Calculations on F-43m SiGe containing 3.7×10²⁰ cm⁻³ of Mn_Si defects (1.56% of Si sites) (chemically ordered alloy, periodic neutral impurities, r2SCAN lattice of the undoped host, spin-orbit coupling neglected) with LAK on r2SCAN geometries (remark: not checked against measurements; the valence band edge is ill-defined) yield a shift on doping of the lowest level into which the valence band edge splits (majority spin) of -0.167 eV, a spectral weight of the lowest level into which the valence band edge splits (majority spin) of 69 %, a shift on doping of the second-lowest level into which the valence band edge splits (majority spin) of 0.611 eV and a spectral weight of the second-lowest level into which the valence band edge splits (majority spin) of 29 %. With r2SCAN+rVV10, we obtain for the removal of one surface atom as SiCl3(g) on 4H-SiC(000-1) slab whose top C atoms each carry one H, after adsorbing 3.1 HCl per nm² (cell area 0.98 nm²) (remark: not checked against measurements; a rebuilt layer, which a real surface needn't reach; an upper bound; on the hexagonally stacked one of this polytype's two terraces) a removal energy (at the easiest site found, with any ligands taken from the surface) of 3.56 eV.